We ran r²SCAN on MgCdO₂ (P4/mmm) (remark: doubtful: it includes the strain energy of another functional's geometry) and found that its ΔH_mix relative to CdO (Fm3̄m) and MgO (Fm3̄m) is 166.5 meV/atom.